DFT results

Task: estimate the DFT-PBEsol result for Co3 La1 Pd2 (No. 65) (-2% uniaxial strain parallel to [010]) (remark: without LO-TO splitting).
Answer: highest-frequency Γ mode without LO–TO splitting 301 1/cm

Task: estimate the BLYP result for F6 Mn1 V1 (No. 148) (remark: doubtful: it includes the strain energy of another functional's geometry).
Answer: formation energy per atom -2.82 eV per atom

Q: What does r²SCAN+rVV10 give for ZrTe2 (R-3m) (-1% biaxial strain in the (0001) plane)?
A: The volume is 31.8 A^3/atom.

Task: estimate the optB88-vdW result for As2 La1 Ti1 (No. 166).
Answer: formation energy per atom -1.18 eV per atom